formula	symmetry	case	functional	remark	ionisation energy [eV]
Ca2MoN3(0 0 1)	P-1	11.8 Å film	GGA-PBEsol	-	4.4
NaBeP(1 0 0)	P4/nmm	5.6 Å film	N12-SX	-	4.0
Tl2HgGeTe4(1 0 0)	I-42m	4.2 Å film	r²SCAN	-	5.2
H4NI	P4/nmm	ultrathin sheet, 1 layer	HISS	-	7.7
Na2AuCoO4(0 1 0)	Amm2	9.0 Å film	r²SCAN	not the ground state	4.3
Sr2MgBi2(1 0 0)	Cmc21	9.7 Å film	TM	-	3.7
ordered InP0.2As0.8(0 1 0)	Imm2	10.7 Å film	DFT-LDA	-	5.1
YScAl2N4(11-20)	R3m	6.2 Å film	vdW-DF3-opt1	-	4.1
LaAuO(1 0 1)	P4/nmm	3.5 Å film	r²SCAN	-	3.9
GeP	R3m	ultrathin sheet, 4 layers	PBEsol+D3	doubtful	4.8
Ca2AlBiO6	P21/c	(010) surface, 11.1 Å film	TM	-	5.9
ordered Cs0.75Na0.25Te(0 1 0)	Immm	12.9 Å film	GGA-PBEsol	-	3.1
Li2NbVSe4	P-6m2	(11-20) surface, 8.6 Å film	HSE12s	doubtful	4.7
BaSrSeTe	R3m	(11-20) surface, 4.6 Å film	HSE	-	4.9
YO2(0 1 0)	C2/m	3.7 Å film	r²SCAN	-	4.9
SnPt2O6	-	neutral oxygen vacancy (next to 3 Pt) in a sheet, 27-atom cell	r²SCAN	doubtful	7.3
CsHO(1 0 0)	Pnma	11.0 Å film	HLE17	-	4.7
Ca2HfPbO6(0 1 0)	P21/c	5.8 Å film	r2SCAN+rVV10	-	5.8
RbICl(1 0 0)	P-1	18.3 Å film	r2SCAN+D3(BJ)-ATM	-	5.5
ordered BaSe0.5Te0.5(1 0 0)	Pmmn	11.9 Å film	r²SCAN	-	4.0
ordered Hg0.75Zn0.25S	-	(010)-cut slab, about 8 Å thick (on the ordered crystal's own axes), with Te for the outermost S	GGA-PBEsol	-	5.0
TlF(0 1 0)	Pmmn	4.4 Å film	HSE	-	6.7
hexagonal perovskite RbCoCl3(11-20)	P63/mmc	6.9 Å film	HISS	doubtful: this k-mesh is coarse for a metal	7.8
HgGaTeI	-	germanium replacing gallium in a sheet, 1 in 9	HSE	doubtful	4.5
ordered Cd0.75Zn0.25S0.75Se0.25(0 1 0)	Cm	6.1 Å film	r2SCAN+D3(BJ)	-	6.2
K4ZnSb2(11-20)	R-3m	5.9 Å film	r²SCAN	-	2.3
ordered MoS0.5Se0.5Te	-	ultrathin sheet	HSE	doubtful	5.6
Cs2S	Pnma	(001) surface, 15.4 Å film	GGA-PBEsol	-	2.8
CoSnF6(10-10)	R-3	7.6 Å film	HSE	-	8.2
BSe	-	aluminum replacing boron in a sheet, 1 in 32	vdW-DF3-opt2	-	5.8
CdZn3S4	Pmn21	(100) surface, 9.6 Å film	GGA-PBEsol	-	6.1
Zr2N2O	C2/m	(110) surface, 11.7 Å film	HSE	-	5.5